With r2SCAN meta-GGA, we obtain for interstitial-site O at the 86° asymmetric boundary joining (8 -9 1 5) and (4 -3 -1 -15) grain surfaces in Ru (hcp) (site ranked 3 of 143 from the most stable by a learned potential, 0.97 solute atoms per nm²) a shortest O-Ru distance of 1.96 Å, a Bader charge of the O solute of -0.99 e and a Voronoi volume of the O solute of 11.6 Å³.
With DFT (PBEsol), we obtain for the band of the rock of CH3 bonded to N (the 2nd highest in wavenumber of 4 such; 2 modes per cell) at the reacting site before the step O-H* + O-SiMe2(NMe2)* → (O)2SiMe2* + HNMe2 (earlier: SiMe2(NMe2)2 binds at O-H and loses NMe2 as HNMe2) on amorphous SiO2 with 4.1 OH/nm² (1.5 nm² cell) (remark: not checked against measurements; one small patch, and a learned potential made the glass; rough, from few k-points) an infrared intensity (per cell, summed over both in-plane directions) of 110 km/mol.